MgCu6Al2 [No. 15] was studied in r2SCAN, where its Drude plasma frequency equals 6.59 eV, its rms band velocity at the Fermi level equals 9.33 ×10⁵ m/s, its ρ·λ equals 11.0 ×10⁻¹⁶ Ω m², its minimum plasma frequency equals 6.09 eV, its maximum Drude plasma frequency equals 6.94 eV and its resistivity × MFP along the best axis equals 9.74 ×10⁻¹⁶ Ω m².

Sr2Ir3AgSb4 [P-4m2] was studied in r2SCAN, where its Drude plasma frequency equals 3.97 eV, its rms band velocity at the Fermi level equals 5.45 ×10⁵ m/s, its ρ·λ equals 17.6 ×10⁻¹⁶ Ω m², its minimum plasma frequency equals 2.51 eV, its maximum Drude plasma frequency equals 4.53 eV and its resistivity × MFP along the best axis equals 13.6 ×10⁻¹⁶ Ω m².

Ca2IrAuN [No. 123] was studied in r2SCAN, where its Drude plasma frequency equals 5.15 eV, its rms band velocity at the Fermi level equals 7.48 ×10⁵ m/s, its ρ·λ equals 14.7 ×10⁻¹⁶ Ω m², its minimum plasma frequency equals 3.26 eV, its maximum Drude plasma frequency equals 7.63 eV and its resistivity × MFP along the best axis equals 7.06 ×10⁻¹⁶ Ω m².

Pr2Co12P7 [No. 174] was studied in r2SCAN, where its Drude plasma frequency equals 1.54 eV, its rms band velocity at the Fermi level equals 1.64 ×10⁵ m/s, its ρ·λ equals 39.5 ×10⁻¹⁶ Ω m², its minimum plasma frequency equals 1.30 eV, its maximum Drude plasma frequency equals 1.95 eV and its resistivity × MFP along the best axis equals 26.7 ×10⁻¹⁶ Ω m².

Within r2SCAN, MgIr2Ge [No. 63] is found to have a Drude plasma frequency of 4.98 eV, an rms band velocity at the Fermi level of 4.52 ×10⁵ m/s, a ρ·λ of 11.0 ×10⁻¹⁶ Ω m², a minimum plasma frequency of 2.78 eV, a maximum Drude plasma frequency of 6.32 eV and a resistivity × MFP along the best axis of 7.60 ×10⁻¹⁶ Ω m².

La2Ni9Al [No. 65] was studied in r2SCAN, where its Drude plasma frequency equals 2.95 eV, its rms band velocity at the Fermi level equals 2.62 ×10⁵ m/s, its ρ·λ equals 16.8 ×10⁻¹⁶ Ω m², its minimum plasma frequency equals 2.84 eV, its maximum Drude plasma frequency equals 3.12 eV and its resistivity × MFP along the best axis equals 16.2 ×10⁻¹⁶ Ω m².

Mg5AgGa6 [No. 71] was studied in r2SCAN, where its Drude plasma frequency equals 8.42 eV, its rms band velocity at the Fermi level equals 12.5 ×10⁵ m/s, its ρ·λ equals 9.09 ×10⁻¹⁶ Ω m², its minimum plasma frequency equals 8.13 eV, its maximum Drude plasma frequency equals 8.68 eV and its resistivity × MFP along the best axis equals 8.70 ×10⁻¹⁶ Ω m².

Sc8RhSn2 [No. 71] was studied in r2SCAN, where its Drude plasma frequency equals 2.13 eV, its rms band velocity at the Fermi level equals 2.45 ×10⁵ m/s, its ρ·λ equals 28.3 ×10⁻¹⁶ Ω m², its minimum plasma frequency equals 1.79 eV, its maximum Drude plasma frequency equals 2.57 eV and its resistivity × MFP along the best axis equals 19.8 ×10⁻¹⁶ Ω m².

LaRhIrAl5 [No. 44] was studied in r2SCAN, where its Drude plasma frequency equals 4.73 eV, its rms band velocity at the Fermi level equals 6.15 ×10⁵ m/s, its ρ·λ equals 14.3 ×10⁻¹⁶ Ω m², its minimum plasma frequency equals 3.62 eV, its maximum Drude plasma frequency equals 5.43 eV and its resistivity × MFP along the best axis equals 10.8 ×10⁻¹⁶ Ω m².

Within r²SCAN+rVV10, Sr2Ag4GeSb3 [No. 115] is found to have a Drude plasma frequency of 2.79 eV, an rms band velocity at the Fermi level of 5.60 ×10⁵ m/s, a ρ·λ of 37.1 ×10⁻¹⁶ Ω m², a minimum plasma frequency of 1.74 eV, a maximum Drude plasma frequency of 3.19 eV and a resistivity × MFP along the best axis of 29.0 ×10⁻¹⁶ Ω m².

Within r2SCAN, ordered Ta1.5Nb1.5Ru [No. 71] is found to have a Drude plasma frequency of 5.28 eV, an rms band velocity at the Fermi level of 6.72 ×10⁵ m/s, a ρ·λ of 12.9 ×10⁻¹⁶ Ω m², a minimum plasma frequency of 4.20 eV, a maximum Drude plasma frequency of 5.76 eV and a resistivity × MFP along the best axis of 10.9 ×10⁻¹⁶ Ω m².

Within r2SCAN, Zr4ZnGa [I422] is found to have a Drude plasma frequency of 2.97 eV, an rms band velocity at the Fermi level of 3.17 ×10⁵ m/s, a ρ·λ of 19.5 ×10⁻¹⁶ Ω m², a minimum plasma frequency of 2.29 eV, a maximum Drude plasma frequency of 4.00 eV and a resistivity × MFP along the best axis of 11.3 ×10⁻¹⁶ Ω m².

SrCoZn3 [No. 221] was studied in r2SCAN, where its Drude plasma frequency equals 3.35 eV, its rms band velocity at the Fermi level equals 4.32 ×10⁵ m/s and its ρ·λ equals 20.5 ×10⁻¹⁶ Ω m².

Within r2SCAN, SrCu5Al7 [No. 44] is found to have a Drude plasma frequency of 5.05 eV, an rms band velocity at the Fermi level of 7.94 ×10⁵ m/s, a ρ·λ of 15.9 ×10⁻¹⁶ Ω m², a minimum plasma frequency of 4.67 eV, a maximum Drude plasma frequency of 5.66 eV and a resistivity × MFP along the best axis of 13.0 ×10⁻¹⁶ Ω m².

CaFeAl9 [P63/mmc] was studied in r2SCAN, where its Drude plasma frequency equals 4.02 eV, its rms band velocity at the Fermi level equals 6.09 ×10⁵ m/s, its ρ·λ equals 19.9 ×10⁻¹⁶ Ω m², its minimum plasma frequency equals 3.91 eV, its maximum Drude plasma frequency equals 4.23 eV and its resistivity × MFP along the best axis equals 18.1 ×10⁻¹⁶ Ω m².

Within r2SCAN, Mg2NiIn3 [No. 63] is found to have a Drude plasma frequency of 4.21 eV, an rms band velocity at the Fermi level of 7.84 ×10⁵ m/s, a ρ·λ of 23.2 ×10⁻¹⁶ Ω m², a minimum plasma frequency of 3.62 eV, a maximum Drude plasma frequency of 4.97 eV and a resistivity × MFP along the best axis of 17.3 ×10⁻¹⁶ Ω m².